Computed values

[GGA-PBEsol] RhPt2Zn (R-3m): volume = 14.2 Å³/atom
[r²SCAN] PtSbAs (100) surface (P21/c), film 12.5 angstroms in thickness: density of states within about 0.2 eV of the Fermi level = 0.264 states/eV per atom